Calculated properties

compound, symmetry, system, theory, result
C16H11ClO, P1, -, r2SCAN+D3(BJ), maximum distance from Cl to its first-shell neighbors 1.735 Å
antimony(V) chloride, P2_1/c, at 1 GPa, r2SCAN+D3(BJ), maximum distance from Cl to its first-shell neighbors 2.606 Å; volume change -6.923 %
Cs2GeClBr3, Immm, -2% biaxial strain in the (001) plane, DFT-HSE06, maximum distance from Cl to its first-shell neighbors 2.614 Å; strain perpendicular to the (001) plane 1.042 %
Mo2O2ICl7, P1, at 2 GPa, r2SCAN+rVV10, maximum distance from Cl to its first-shell neighbors 2.309 Å; volume change -9.087 %
Ca4H6BrCl, C2/m, -1.5% uniaxial strain along [010], DFT-HSE06, maximum distance from Cl to its first-shell neighbors 3.345 Å; average Poisson strain 0.439 %
C6Cl2N2S4, P21/c, at 4 GPa, r2SCAN+D3(BJ), maximum distance from Cl to its first-shell neighbors 1.702 Å; volume change -15.01 %
ScICl, P1, -, r2SCAN+D3(BJ), maximum distance from Cl to its first-shell neighbors 2.799 Å
AgH2OCl, Pmma, -1% biaxial strain in the (001) plane, DFT-r2SCAN, maximum distance from Cl to its first-shell neighbors 2.234 Å; strain perpendicular to the (001) plane 1.347 %
LiSn2Cl5, P1, +3% biaxial strain in the (001) plane, DFT-PBEsol, maximum distance from Cl to its first-shell neighbors 3.151 Å
MnO3Cl, Cmc21, -, HSE06+D3, maximum distance from Cl to its first-shell neighbors 2.080 Å
CCl3F3Si, C2/m, at 6 GPa, HSE06+D3, maximum distance from Cl to its first-shell neighbors 1.986 Å; volume change -26.39 %
C10H22Cl4Se2Sn, C2/c, at 0.5 GPa, HSE06+D3, maximum distance from Cl to its first-shell neighbors 3.261 Å; volume change -5.581 %
C8H12Cl4N4O2V2, P-1, at 0.5 GPa, r2SCAN+D3(BJ), maximum distance from Cl to its first-shell neighbors 2.398 Å; volume change -4.679 %
C12H16Cl2AuN4O2, P-1, -, r2SCAN+D3(BJ), maximum distance from Cl to its first-shell neighbors 2.670 Å
FeTeCl7, P1, at 8 GPa, r2SCAN+D3(BJ), maximum distance from Cl to its first-shell neighbors 2.325 Å; volume change -23.31 %
p-chloranil (C6Cl4O2), -, +1.5% biaxial strain in the (001) plane, HSE06+D3, maximum distance from Cl to its first-shell neighbors 1.685 Å; strain perpendicular to the (001) plane -1.355 %